[r2SCAN] GeSe [P63/mmc], under 0.5 GPa pressure: cell parameter a = 3.880 angstrom, c-axis length = 6.919 angstrom, density ρ = 5.582 g/cm3, average nearest-neighbor distance = 2.830 angstrom, shortest Ge–X distance (X in the first shell) = 2.830 angstrom, first-shell Ge bond distance (max.) = 2.830 angstrom; vs observed: GeSe (Pnma) at ambient pressure: density = 5.6 g/cm³
[PBEsol+DMFT] NbNi3 [Pmmn]: maximum PM-phase persistent d-shell moment = 0.090 μB, max. instantaneous d moment = 1.748 μB, ratio of the quasiparticle effective mass to the band mass = 1.331
[N12] PdAuIn3 [P2/m]: calculated band gap Eg = 0.00 eV
[PBEsol] CoRu3Ni3 [Imm2]: average DOS within approximately ±0.2 eV of the Fermi level = 1.392 states/eV per atom, spin polarisation in the vicinity of the Fermi level = -15.06 %, highest spin magnetic moment among all atomic sites = 1.361 μB
[HSE06] rock-salt MgTe, uniaxially strained by -0.5% along [001]: strong-absorption edge at α = 10 × 10⁴ cm⁻¹ = 3.180 eV, reflectance at 589 nm = 25.07 %, real part of the complex refractive index at 589 nm = 3.006, imaginary part of the refractive index at 589 nm = 0.000, real part of the complex refractive index at 193 nm = 2.011, imaginary part of the refractive index at 193 nm = 2.719
[mTASK] Al3BAs3Sb [Amm2], uniaxially strained by -1% along [001]: calculated band gap Eg = 1.60 eV
[PET-OMat-S (machine-learned potential)] ErNiSb [F-43m], lattice parameters set to ErNiBi values: bulk modulus B = 70 GPa
[SG4] wurtzite-derived ZnTiN2: harmonic mean of the directional hole effective masses = 1.441 m_0
[r2SCAN+D3(BJ)] Ti2Cl3Br3 [Amm2], +3% biaxial (010) strain at constant perpendicular cell length: strong-absorption edge at α = 10 × 10⁴ cm⁻¹ = 1.293 eV, reflectance at 589 nm = 12.13 %, real part of the complex refractive index at 589 nm = 2.016, imaginary part of the refractive index at 589 nm = 0.285, real part of the complex refractive index at 193 nm = 1.517, imaginary part of the refractive index at 193 nm = 0.992
[r2SCAN] Cd2Hg3ZnS6 [Cm], under 4 GPa pressure: cell volume per atom = 23.3 Å3/atom
[HISS] Pb2MgSeTe2 [I4/mmm]: calculated band gap Eg = 1.29 eV
[PBEsol] Co5Si [P-62m] (remark: doubtful): total magnetic moment per atom = 1.00 μB/atom
[HSE06] Ca5Se4Te [I4/m] (remark: doubtful): conduction-band effective mass = 0.37 m_0
[HSE06] Ta2Se3 [P21/m], -3% biaxial strain in the (001) plane: calculated band gap Eg = 0.00 eV
[r2SCAN] Zn6SSeTe4 [P3m1]: conduction-band effective mass = 0.16 m_0
[SevenNet-0 (machine-learned potential)] CrTl [Fd-3m] (remark: without LO-TO splitting): highest-frequency Γ mode without LO–TO splitting = 94 cm^-1
[PBEsol+D3] BaCa3O4 [Pm-3m]: cell volume per atom = 15.6 Å3/atom
[HSE06] RbLi3S2 [C2/m], ε_biax = +0.75% in the (100) plane: calculated band gap Eg = 4.15 eV
[LDA] rock-salt SnSe [Fm-3m], starting from the Pmmn structure (remark: doubtful: it includes the strain energy of another functional's geometry): E_form = -0.42 eV per atom; vs observed: SnSe (Pnma): formation enthalpy = -21.7 kcal/mol, or -0.471 eV/atom (298 K, hot-zone calorimetry)
[TM] CoNi2Se4 [C2/m], -0.5% biaxial strain in the (010) plane: calculated band gap Eg = 0.00 eV
[LDA] K2NaBi [P63/mmc]: G_VRH = 10.80 GPa, E_Hill = 26.72 GPa, second-order elastic constant C11 = 34.63 GPa, second-order elastic constant C12 = 10.34 GPa, second-order elastic constant C13 = 7.45 GPa, second-order elastic constant C33 = 33.03 GPa
[HSE03] AgBC4As4 [P-43m]: calculated band gap Eg = 3.29 eV
[r2SCAN] B7N3P3As [Imm2], uniaxially strained by +0.8% along [001]: energy difference ΔE with respect to the unstrained lattice = 0.720 meV atom⁻¹, stress along the uniaxial loading direction (positive for tension) = 3.326 GPa
[r2SCAN] Zr4NO [I41md], uniaxially strained by -2% along [001]: energy difference ΔE with respect to the unstrained lattice = 6.498 meV atom⁻¹, stress along the uniaxial loading direction (positive for tension) = -6.509 GPa
[PBEsol] VW4Ge3 [I4/mcm], ε_biax = +1.5% in the (001) plane: cell volume per atom = 14.9 Å3/atom
[PBEsol] YSn2 [I41/amd]: cell volume per atom = 27.7 Å3/atom
[PET-MAD-S 1.6 (machine-learned potential)] Na3LaAs2 [P-3m1]: G_VRH = 31.33 GPa, E_Hill = 75.84 GPa, second-order elastic constant C11 = 96.82 GPa, second-order elastic constant C12 = 31.76 GPa, second-order elastic constant C13 = 17.07 GPa, second-order elastic constant C33 = 73.97 GPa
[MACE-MPA-0 (machine-learned potential)] Sn2Ge5Se7 [R-3m], +1.5% biaxial strain in the (0001) plane: energy difference ΔE with respect to the unstrained lattice = 2.248 meV atom⁻¹, half-trace of the in-plane stress tensor (compression negative) = 0.992 GPa
[PBEsol+U+SOC] Cs2UO2Cl4 [C2/m], +1.5% biaxial strain in the (010) plane: calculated band gap Eg = 2.85 eV
[HSE06] MgCd2Hg2Se5 [R3m]: E_form = -0.70 eV per atom
[r2SCAN] Zr2CoNiSi2 [C2/m], uniaxially strained by +0.75% along [100]: cell volume per atom = 14.8 Å3/atom
[PBEsol] Tl3NaS2 [P-4m2]: lowest optical-branch frequency at the BZ center (negative for an imaginary mode) = 16.90 cm^-1